Computed values

| Crystal | Symmetry | System | Functional | Electronic density of states near the Fermi level (within about 0.2 eV) [states/eV per atom] |
|---|---|---|---|---|
| MoPt4 | #87 | +2.4% biaxial strain in the (001) plane | WC | 0.931 |
| Ti2Sb2TeSe | #44 | - | DFT (PBEsol) | 0.195 |